r2SCAN gives CoAl₂ (space group C2/m) a net moment of 0.0 μB per atom.

r2SCAN+rVV10 predicts that a Ca₃Pm₃TlGeN₂(11-20) slab (space group R-3m) has a work function of 2.4 eV.

r2SCAN gives NaV₃O₅ (space group Cmcm) a density of 4.65 g/cm³, an energy above competing phases of 24 meV/atom and a cohesive energy of 5.77 eV/atom.

r2SCAN+U gives Fe₂SiO₄ (space group I-42d) an energy of formation of -2.2 eV per atom. In experiments on Fe2SiO4 (fayalite, Pnma), the formation enthalpy is -1477.7 kJ/mol (298 K).

r2SCAN gives Co₃Pd₅ (space group P4/mmm) a bulk modulus of 189 GPa.

r2SCAN gives Ca2La4Ni3N6 (space group I4mm) a net moment of 0.0 μB per atom.

r2SCAN+D4 gives HfPtGe (space group Pnma) a density of 14.80 g/cm³, an energy above competing phases of 93 meV/atom and a states at Fermi level of 0.05 per eV per atom.

r2SCAN predicts that LaVMnB6 (space group Imm2) has a calculated band gap of 0.0 eV.

r2SCAN predicts that NaV₆O₁₅ (space group Cm) has a shear modulus of 45 GPa and a Young's modulus of 114 GPa.

r2SCAN gives B2 RuAl (space group Pm-3m) a density of 8.02 g/cm³, a cohesive energy of 5.66 eV/atom and a states at Fermi level of 0.772 per eV per atom. Measurements on it find a density of 7.87 g/cm³ (CsCl type (B2), theoretical density).

r2SCAN+rVV10 gives Ge2SiP4 (space group Pbam) a density of 3.22 g/cm³, an energy above competing phases of 27 meV/atom and a cohesive energy of 3.93 eV/atom.

r2SCAN gives Ca₃LaAlAs₄ (space group P-43n) a volume of 26 Å³ per atom.

r2SCAN+rVV10 predicts that GaHfSbO6 (space group P21/c) (no spin) has a density of 7.82 g/cm³ and a cohesive energy of 5.80 eV/atom.

r2SCAN gives Mg2Si2As3P (space group C2) a net moment of 0.0 μB per atom.

r2SCAN gives the (112) surface of NbV5Au2 (space group P-4m2) a work function of 4.1 eV.

r2SCAN+rVV10 predicts that BiSnCl5 (space group P-1) has an energy of formation of -1.2 eV per atom.